Computed values

Compound, Theory, Remark, Terrace hopping rate per path at 25 °C [s⁻¹], Terrace hopping rate per path at 100 °C [s⁻¹]
a single Fe adatom at an A step (with a square microfacet) of Co(0001), transition-state theory on RPBE, the same calculation in r2SCAN+rVV10 missed its lab check on barriers, 2.9e+10, 7e+10